First-principles data

Q: What does r2SCAN give for Cu4Se3 in P63/m?
A: The total magnetic moment per atom is 0.0 μB/atom.

Q: What does HSE06 give for lanthanum tungsten nitride in R3c?
A: The total magnetic moment per atom is 0.0 μB/atom.

Task: estimate the r2SCAN result for V₂Tc₂Si in I4/mmm.
Answer: total magnetic moment per atom 0.0 μB/atom

Task: estimate the r2SCAN result for Zn₃₀SiTe₂₉ in P1 (remark: the magnetic order is undecided).
Answer: total magnetic moment per atom 0.0 μB/atom